DFT results

According to HSE06, vanadium substituting for Si adjacent to Cl substituting for C in 4H-SiC (P6<sub>3</sub>mc, No. 186) (4H polytype, charge 0, spin 1, on the quasi-cubic site of C and the quasi-cubic site of Si, about Cs symmetry, nucleus: V with 4 C at 1.98 to 2.46 Å and 1 Cl at 2.35 Å, part of the defect and with the most spin) (remark: transition-metal guests' couplings missed their lab check; the orbital term is left out, and may be large) has an isotropic ⁵¹V hyperfine coupling constant of -104 MHz and an A<sub>dip</sub>(⁵¹V) (A<sub>∥</sub> = A<sub>iso</sub> + 2A_dip) of 41.9 MHz.